Q: What does RPBE at r2SCAN's lattice give for a Li–Mn defect pair (LiGa–MnGa) in wurtzite GaN (charge -1, Cs symmetry, local vibrational mode: the 3rd highest of 7, mostly of atoms other than the defect's Li, in a phonon gap) (remark: its lab check passed, but had no case like this)?
A: The harmonic frequency is 500 cm⁻¹.